| compound | case | functional | remark | energy of the same dissociation (from the separated reactants to its lowest product found, which may be bonded otherwise than in the equation) [eV] |
|---|---|---|---|---|
| monoclinic ZrO2(-111) fluorinated to 18.0 F nm⁻² | etch step *ZrF4 + HF(g) → *ZrF4-F + H (on 1 O) (HF splitting its H-F bond), at a site with one Zr that starts bonded to O at 1.97, O at 1.99, O at 2.24, F at 2.02, F at 2.07, F at 2.16 and F at 2.36 Å, 1.33 nm² cell | RPBE//r2SCAN+rVV10 | not checked against measurements; an adsorbed atom ends beneath the surface; other bonds change too; the surface is metastable, as it has a lower form | 0.77 |